DFT results

Within r2SCAN on HSE06 geometries, technetium at the hafnium position in monoclinic hafnium(IV) oxide (charge 0, spin 3/2, about C1 symmetry, nucleus: O with 1 Tc at 1.97 Å and 2 Hf at 2.08 to 2.09 Å, 1.97 Å from the atom with the most spin) is found to have a quadrupole coupling eQVzz/h of ¹⁷O of -3.03 MHz and a net spin on the atom (in its Voronoi cell) of 0.080 electrons. A complex of an O atom occupying a N lattice site and an O atom occupying a N lattice site (O_N–O_N) in w-AlN (charge -1, spin 1/2, about C1 symmetry, nucleus: O with 3 Al at 1.79 to 1.85 Å, part of the defect, 3.8 Å from the atom with the most spin) was studied in DD-PBE0 on HSE06 geometries (remark: this charge is never the stable one), where its quadrupole coupling eQVzz/h of ¹⁷O equals 3.01 MHz and its net spin on the atom (in its Voronoi cell) equals 0.002 electrons. C on Al's site next to F on O's site in alpha-Al2O3 [R-3c] (charge +3, spin 1/2, about C1 symmetry, nucleus: O with 3 Al at 1.80 to 1.85 Å, 2.65 Å from the atom with the most spin) was studied in r2SCAN on HSE06 geometries, where its quadrupole coupling eQVzz/h of ¹⁷O equals 3.59 MHz and its net spin on the atom (in its Voronoi cell) equals 0.045 electrons. Ca on Ga's site next to a vacancy of O in β-Ga2O3 [C2/m] (charge +2, spin 1/2, on the Ga site with 4 O at a mean 1.84 Å and the O site with 3 Ga at a mean 1.91 Å, about C1 symmetry, nucleus: O with 2 Ga at 1.90 to 2.06 Å and 1 Ca at 2.34 Å, with the most spin) was studied in r2SCAN on HSE06 geometries, where its quadrupole coupling eQVzz/h of ¹⁷O equals -10.6 MHz and its net spin on the atom (in its Voronoi cell) equals 0.737 electrons. A complex of a Mg atom occupying a Zr lattice site and a C atom occupying an O lattice site (Mg_Zr–C_O) in monoclinic ZrO₂ [P2₁/c, No. 14] (charge 0, spin 1, on the O site with 3 Zr at a mean 2.09 Å, about C1 symmetry, nucleus: O with 4 Zr at 2.11 to 2.32 Å, 2.61 Å from the atom with the most spin) was studied in r2SCAN on HSE06 geometries, where its quadrupole coupling eQVzz/h of ¹⁷O equals -0.89 MHz and its net spin on the atom (in its Voronoi cell) equals 0.045 electrons. Within r2SCAN on HSE06 geometries, a Cu atom occupying a Ge lattice site (Cu_Ge) in rutile GeO₂ (charge 0, spin 3/2, about Cs symmetry, nucleus: O with 2 Ge at 1.84 to 1.86 Å and 1 Cu at 1.93 Å, 1.93 Å from the atom with the most spin) is found to have a quadrupole coupling eQVzz/h of ¹⁷O of 7.74 MHz and a net spin on the atom (in its Voronoi cell) of 0.165 electrons. A complex of H at an interstitial site and an Al atom occupying a Zr lattice site (Hᵢ–Al_Zr) in HfZrO₄ (hafnium zirconium oxide) [Pc, No. 7] (polar orthorhombic phase, Hf and Zr in alternate (001) planes, charge -1, spin 1/2, about C1 symmetry, nucleus: O with 1 H at 0.98 Å, 1 Al at 1.94 Å, 1 Zr at 2.39 Å and 1 Hf at 2.40 Å, 2.39 Å from the atom with the most spin) was studied in r2SCAN on HSE06 geometries (remark: this charge is never the stable one), where its quadrupole coupling eQVzz/h of ¹⁷O equals -5.08 MHz and its net spin on the atom (in its Voronoi cell) equals 0.041 electrons. A complex of a Na atom occupying a Mg lattice site and a N atom occupying an O lattice site (Na_Mg–N_O) in B1 MgO (charge -1, spin 1/2, about C4v symmetry, nucleus: O with 6 Mg at 2.09 to 2.14 Å, 2.94 Å from the atom with the most spin, mean of 4 alike) was studied in r2SCAN on HSE06 geometries, where its quadrupole coupling eQVzz/h of ¹⁷O equals -0.13 MHz and its net spin on the atom (in its Voronoi cell) equals 0.018 electrons. A Fe atom occupying a La lattice site (Fe_La) in hexagonal La₂O₃ [P3̄m1, No. 164] (charge +3, spin 2, about C1 symmetry, nucleus: O with 1 Fe at 1.71 Å and 3 La at 2.63 to 2.87 Å, 1.71 Å from the atom with the most spin) was studied in r2SCAN on HSE06 geometries (remark: this charge is never the stable one; a lower, rearranged state exists), where its quadrupole coupling eQVzz/h of ¹⁷O equals -5.26 MHz and its net spin on the atom (in its Voronoi cell) equals 0.204 electrons. A complex of an Y atom occupying a Zr lattice site and an Y atom occupying a Zr lattice site (Y_Zr–Y_Zr) in ZrSiO₄ [I4₁/amd, No. 141] (charge -1, spin 1/2, about Cs symmetry, nucleus: O with 1 Si at 1.60 Å and 2 Zr at 2.15 to 2.30 Å, 2.65 Å from the atom with the most spin, mean of 2 alike) was studied in DD-PBE0 on HSE06 geometries (remark: the sign means little, as η is near 1), where its quadrupole coupling eQVzz/h of ¹⁷O equals 2.43 MHz. Within r2SCAN on HSE06 geometries, a complex of H at an interstitial site and a Ca atom occupying an Y lattice site (Hᵢ–Ca_Y) in cubic Y₂O₃ (charge -1, spin 1/2, on the Y site with 6 O at a mean 2.28 Å, about C1 symmetry, nucleus: O with 4 Y at 2.24 to 2.34 Å and 1 H at 2.54 Å, 2.54 Å from the atom with the most spin, mean of 2 alike) (remark: this charge is never the stable one) is found to have a quadrupole coupling eQVzz/h of ¹⁷O of -0.87 MHz and a net spin on the atom (in its Voronoi cell) of 0.041 electrons. Within r2SCAN on HSE06 geometries, Tc on Ti's site in rutile TiO2 [P42/mnm] (charge +2, spin 1/2, about C2 symmetry, nucleus: O with 1 Tc at 1.89 Å and 2 Ti at 2.04 to 2.07 Å, 1.89 Å from the atom with the most spin, mean of 4 alike) is found to have a quadrupole coupling eQVzz/h of ¹⁷O of -2.31 MHz and a net spin on the atom (in its Voronoi cell) of 0.049 electrons. Within r2SCAN on HSE06 geometries, a complex of H at an interstitial site and an Y atom occupying a Hf lattice site (Hᵢ–Y_Hf) in zircon-type HfSiO₄ (charge +1, spin 1/2, about C1 symmetry, nucleus: O with 1 Si at 1.68 Å, 1 Hf at 2.18 Å and 1 Y at 2.63 Å, with the most spin) is found to have a quadrupole coupling eQVzz/h of ¹⁷O of -6.78 MHz and a net spin on the atom (in its Voronoi cell) of 0.448 electrons. A complex of a Hf atom occupying a Si lattice site and a C atom occupying a Si lattice site (Hf_Si–C_Si) in quartz (SiO₂) [P3₂21, No. 154] (charge +1, spin 1/2, about C1 symmetry, nucleus: O with 2 Si at 1.60 to 1.62 Å, 2.52 Å from the atom with the most spin) was studied in r2SCAN on HSE06 geometries, where its quadrupole coupling eQVzz/h of ¹⁷O equals -4.52 MHz and its net spin on the atom (in its Voronoi cell) equals 0.081 electrons. A S atom occupying an O lattice site (S_O) in wurtzite ZnO [P6₃mc, No. 186] (charge +1, spin 1/2, about C1 symmetry, nucleus: O with 4 Zn at 1.96 to 1.98 Å, 3.24 Å from the atom with the most spin) was studied in DD-PBE0 on HSE06 geometries (remark: this charge is never the stable one; not fully relaxed; probably depends on the cell's size; sensitive to the k-mesh), where its quadrupole coupling eQVzz/h of ¹⁷O equals -1.04 MHz and its net spin on the atom (in its Voronoi cell) equals 0.031 electrons.